## cubic SrF2 in Fm-3m
r²SCAN0 results
computed VBM–CBM gap: 10.22 eV

## metatelluric acid in P21/c
r²SCAN+rVV10 results
crystallographic density D_x: 4.96 g cm⁻³
energy above the convex hull of competing phases: -2 meV per atom
cohesive energy per atom: 3.70 eV/atom

## In3Li2Cs3Br12 in Pm
r2SCAN results
crystallographic density D_x: 4.40 g cm⁻³
energy above the convex hull of competing phases: 28 meV per atom
cohesive energy per atom: 2.89 eV/atom

## CrU2N3 in Immm
r2SCAN results
crystallographic density D_x: 12.16 g cm⁻³
energy above the convex hull of competing phases: 27 meV per atom
cohesive energy per atom: 6.16 eV/atom
D(E_F): 0.69 per eV per atom

## BiK2Cl6 in P21/c, non-spin-polarized
r2SCAN results
formation energy from the elements: -1.52 eV/atom

## WTiCs2N4 in I-4
PBE results
volume per atom: 20.7 Å³ per atom

## Ce3Sb in Pm-3m
PBE results
volume per atom: 27.1 Å³ per atom

## MoMgLi6O6F2 in Fm-3m
r2SCAN results
volume per atom: 8.3 Å³ per atom

## lead tin tetrafluoride in P3121
PBE results
crystallographic density D_x: 6.19 g cm⁻³
energy above the convex hull of competing phases: 34 meV per atom
cohesive energy per atom: 4.08 eV/atom
observed: PbSnF4 (tetragonal, P4/nmm): density = 6.57 g/cm³ (X-ray density)

## Co2TeO6 in P312
r²SCAN+U results
crystallographic density D_x: 6.25 g cm⁻³
energy above the convex hull of competing phases: 55 meV per atom

## Mo2VTiO6 in R3
r²SCAN+U+rVV10 results
volume per atom: 11.2 Å³ per atom

## NiZnNaF6 in P1
r²SCAN+U results
computed VBM–CBM gap: 0.36 eV